First-principles data

Calculations on Rb4KH5 in R-3m with r²SCAN yield a calculated minimum direct band gap of 3.390 eV.
With OFR2, we obtain for cubic HfV<sub>3</sub> in Fm-3m a formation enthalpy of 0.18 eV atom⁻¹.